{"compound": "WMo3O12", "space_group": "Pm", "system": "-1.5% biaxial strain in the (001) plane", "method": "rev-vdW-DF2", "lattice parameter a [angstrom]": 3.811, "cell length b [angstrom]": 3.666, "cell parameter along the c axis [angstrom]": 14.53, "density ρ [g/cm^3]": 5.432, "average nearest-neighbor distance [angstrom]": 1.775, "shortest W–X distance (X in the first shell) [angstrom]": 1.710}
{"compound": "LaIr3Ge2", "space_group": "#191", "system": "uniaxial strain ∥ [1-100]: -1.5%", "method": "GGA-PBEsol", "average transverse strain [%]": 0.358}